At the BEEF-vdW level, silicon on the aluminum site (Si_Al) in YbAl2 (No. 227) (1 of 16 replaced) (remark: doubtful) shows a DOS within ~0.4 eV of EF of 0.453 states/eV per atom.

According to LDA, a neutral phosphorus monovacancy (V_P) (site 5 of 5) in Ga6AlP5As2 (No. 8) (supercell size: 42 atoms) (remark: doubtful) has a net spin magnetic moment per cell of 0.185 μ_B and a largest on-site spin moment of 0.042 μ_B.

According to rMS-RPBEl, the neutral silicon self-interstitial (Si_i) in ordered Ge2.75Si0.25C (No. 6) (supercell size: 48 atoms) has a calculated HOMO-LUMO gap of 0.000 eV.

At the TM level, the (100) face of SrInP (No. 129) (film thickness 10.7 Å) (remark: doubtful: it includes the strain energy of another functional's geometry) shows a surface energy σ of 0.84 J m⁻².

According to OFR2, Cu2Al3 (No. 69) has a calculated bandgap of 0.00 eV.

According to HSE03+SOC, YScO3 (No. 148) has a calculated Eg^dir of 6.077 eV.

According to HSE12s, Ga3Al3N2P4 (No. 6) has a calculated max. energy gap near EF of 1.065 eV and a calculated HOMO-LUMO gap of 1.065 eV.

According to PBEsol+U, the (001) face of wolframite-type FeVO4 (film thickness 7.1 Å) (remark: not the ground state) has a largest on-site spin moment of 4.185 μ_B.

According to r2SCAN+SOC, Ag7Cu3 (No. 123) has a DOS within ~0.2 eV of EF of 0.279 states/eV per atom.

When MgV2O6 (C2/m) is measured, the formation enthalpy is -526.19 kcal/mol (298 K). At the WC level, MgV2O6 (No. 12) (remark: doubtful: it includes the strain energy of another functional's geometry) shows a formation enthalpy of -2.49 eV per atom.

According to r2SCAN0, Bi substituting for As in In4PAsSb2 (P3m1) (1 in 4) has a calculated max. energy gap near EF of 0.687 eV and a calculated HOMO-LUMO gap of 0.687 eV.

According to HSE06, Ta3W3Mo (No. 160) has a DOS within ~0.4 eV of EF of 0.528 states/eV per atom.